First-principles data

Q: What does r²SCAN with spin–orbit coupling give for MnOF (space group #92)?
A: The mL(Mn) with spins along the c direction is -0.009 μB and the Mn orbital moment for magnetization along the a axis is -0.010 μB.